Computed values

According to DFT-r2SCAN, Zn7S5Te2 in R3m, No. 160 has a heat of formation of -0.81 eV/atom.

At the Hartree-Fock level, HfZrSnS6 in R3, No. 146 shows a calculated direct band gap of 8.061 eV.